Calculations on the TS of the silylation Al(CH3)2Cl(g) + Si2H6(g) → Al(SiH3)(CH3)2(g) + SiH3Cl(g) (singlet reaction channel) with ωB97X-D3(BJ) yield a length of the developing silicon–chlorine bond of 2.37 Å and a Mayer bond order of the incipient Si···Cl bond of 0.58.
Calculations on the transition structure for the gas-phase conversion of MoOCl4 and Si(CH3)(OSiH3)3 into MoO(CH3)Cl3 and SiCl(OSiH3)3 (singlet path; second reactant: a molecular model of a methyl; surface modeled: a low-k organosilicate) with ωB97X-D3(BJ) yield a length of the developing silicon–chlorine bond of 2.75 Å and a Mayer bond order of the incipient Si···Cl bond of 0.37.
With ωB97X-D3(BJ), we obtain for the gas-phase oxidative addition Ir(EtCp) + SiH2Cl2 → Ir(SiH2Cl)(EtCp)Cl a Si···Cl separation in the product after cleavage of this bond of 3.13 Å, a Si–Cl Mayer bond order in the product (broken bond) of 0.05, a newly formed Ir–Si bond distance in the product of 2.34 Å, an Ir-Si Mayer BO (bond formed, product) of 0.97, a newly formed Ir–Cl bond distance in the product of 2.26 Å and an Ir-Cl Mayer BO (bond formed, product) of 0.90.
With ωB97X-D3(BJ), we obtain for the transition state of the gas-phase reaction SiCl3(CH2CH2CH3) + Si(OH)3(Si(OH)3) → Si(OH)3(SiCl2(CH2CH2CH3)) + SiCl(OH)3 (singlet path; second reactant: a molecular model of an oxygen vacancy, which is an Si-Si bond; surface modeled: silica) (remark: another of the model's groups binds in the highest saddle, which may lie too low) a length of the developing silicon–chlorine bond of 2.94 Å and a Mayer bond order of the incipient Si···Cl bond of 0.20.
With ωB97X-D3(BJ), we obtain for the gas-phase ligand-exchange TS for Ti(CH3)Cl3 + Si2H6 → TiH(CH3)Cl2 + SiH3SiH2Cl (singlet reaction channel) a length of the developing silicon–chlorine bond of 2.36 Å and a Mayer bond order of the incipient Si···Cl bond of 0.59.
With ωB97X-D3(BJ), we obtain for the gas-phase oxidative addition MoCp2 + SiH2Cl2 → Mo(SiH2Cl)Cp2Cl a Si···Cl separation in the product after cleavage of this bond of 2.77 Å, a Si–Cl Mayer bond order in the product (broken bond) of 0.14, a newly formed Mo–Si bond distance in the product of 2.48 Å, a Mo-Si Mayer BO (bond formed, product) of 0.80, a newly formed Mo–Cl bond distance in the product of 2.46 Å and a Mo-Cl Mayer BO (bond formed, product) of 0.83.
Calculations on the gas-phase oxidative addition Ru(C6H6) + SiH2Cl2 → Ru(SiH2Cl)(C6H6)Cl with ωB97X-D3(BJ) yield a Si···Cl separation in the product after cleavage of this bond of 3.04 Å, a Si–Cl Mayer bond order in the product (broken bond) of 0.06, a newly formed Ru–Si bond distance in the product of 2.35 Å, a Ru-Si Mayer BO (bond formed, product) of 0.91, a newly formed Ru–Cl bond distance in the product of 2.28 Å and a Ru-Cl Mayer BO (bond formed, product) of 0.89.
With ωB97X-D3(BJ), we obtain for the gas-phase oxidative addition Mo(CH2CHCH2)Cp(CO) + SiH2Cl2 → Mo(CH2CHCH2)(SiH2Cl)CpCl(CO) a Si···Cl separation in the product after cleavage of this bond of 2.74 Å, a Si–Cl Mayer bond order in the product (broken bond) of 0.16, a newly formed Mo–Si bond distance in the product of 2.48 Å, a Mo-Si Mayer BO (bond formed, product) of 0.85, a newly formed Mo–Cl bond distance in the product of 2.49 Å and a Mo-Cl Mayer BO (bond formed, product) of 0.83.
Calculations on the W(CO)5···SiH2Cl2 precursor complex on the gas-phase oxidative-addition pathway to W(SiH2Cl)Cl(CO)5 (multiplicity = 1) with ωB97X-D3(BJ) yield a Si–Cl distance (bond broken in the reaction) of 2.06 Å, a Mayer bond order (MBO) of the Si–Cl bond cleaved during the reaction of 1.15, a tungsten–silicon distance for the bond that the reaction forms of 2.55 Å, a MBO of the W–Si bond that forms in the reaction of 0.61, a tungsten–chlorine distance for the bond that the reaction forms of 3.91 Å and a MBO of the W–Cl bond that forms in the reaction of 0.03.
With ωB97X-D3(BJ), we obtain for the transition state of the gas-phase reaction MoOCl4 + SiCl(OSiH3)3 → Mo(OSi(OSiH3)3)Cl5 (singlet path; second reactant: a molecular model of a chloride; surface modeled: silica) a breaking silicon–chlorine bond distance of 2.42 Å, a Mayer bond order of the breaking Si–Cl bond of 0.51, a length of the developing molybdenum–chlorine bond of 2.51 Å, a Mayer bond order of the incipient Mo···Cl bond of 0.66, a length of the developing silicon–oxygen bond of 1.86 Å and a Mayer bond order of the incipient Si···O bond of 0.63.
With ωB97X-D3(BJ), we obtain for the transition state of the gas-phase ligand exchange PtCl2(CO)2 + SiH2I2 → PtClI(CO)2 + SiH2ClI (singlet path) a length of the developing silicon–chlorine bond of 2.50 Å and a Mayer bond order of the incipient Si···Cl bond of 0.50.
With ωB97X-D3(BJ), we obtain for the SiCl3(CH2CH2CH3)···Si(NH2)3 reactant complex on the gas-phase pathway to SiCl2(CH2CH2CH3) + SiCl(NH2)3 (doublet; second reactant: a molecular model of a K centre, which is a threefold Si with an unpaired electron; surface modeled: silicon nitride) a Si–Cl distance (bond broken in the reaction) of 2.04 Å, a Mayer bond order (MBO) of the Si–Cl bond cleaved during the reaction of 1.15, a silicon–chlorine distance for the bond that the reaction forms of 4.40 Å and a MBO of the Si–Cl bond that forms in the reaction of 0.00.
Calculations on the pre-reactive complex for gas-phase ligand exchange between NbCl5 and SiH3N(CH3)2 to give Nb(N(CH3)2)Cl4 and SiH3Cl (multiplicity = 1) with ωB97X-D3(BJ) yield a silicon–chlorine distance for the bond that the reaction forms of 3.11 Å and a MBO of the Si–Cl bond that forms in the reaction of 0.08.
Calculations on an intermediate of the gas-phase reaction SiCl(CH3)3 + Si(NH2)(OSiH3)3 → Si(CH3)3(NH2) + SiCl(OSiH3)3 (singlet, whose only reacting bonds are the old Si-N and the new Si-N; second reactant: a molecular model of an amino group on oxide; surface modeled: silicon oxynitride) with ωB97X-D3(BJ) yield a Si–Cl distance (bond broken in the reaction) of 3.91 Å, a Mayer bond order (MBO) of the Si–Cl bond cleaved during the reaction of 0.03, a Si–N distance (bond broken in the reaction) of 1.79 Å, a Mayer bond order (MBO) of the Si–N bond cleaved during the reaction of 0.94, a silicon–nitrogen distance for the bond that the reaction forms of 1.83 Å and a MBO of the Si–N bond that forms in the reaction of 0.85.
Calculations on the gas-phase reaction SiCl(CH3)3 + Si(OH)3(Si(OH)3) → Si(CH3)3(Si(OH)3) + SiCl(OH)3 (second reactant: a molecular model of an oxygen vacancy, which is an Si-Si bond; surface modeled: silica) with ωB97X-D3(BJ) yield a R_Si–Cl (reacting bond in reactant 1) of 2.08 Å, a MBO of the reacting Si–Cl bond in reactant 1 of 1.09, a Si partial charge in the first reactant (Hirshfeld scheme) of 0.39 e, a silicon-silicon internuclear separation in the reacting bond of the second reactant of 2.32 Å, a Mayer bond order for the Si-Si bond of the second reactant that undergoes reaction of 0.88 and a partial atomic charge (Hirshfeld) on the reacting silicon of the second reactant of 0.42 e.
With ωB97X-D3(BJ), we obtain for the gas-phase ligand-exchange TS for SiHCl3 + AlI3 → SiHCl2I + AlClI2 (singlet reaction channel) a breaking silicon–chlorine bond distance of 2.32 Å, a Mayer bond order of the breaking Si–Cl bond of 0.70, a breaking aluminum–iodine bond distance of 2.55 Å, a Mayer bond order of the breaking Al–I bond of 0.81, a length of the developing silicon–iodine bond of 2.76 Å and a Mayer bond order of the incipient Si···I bond of 0.64.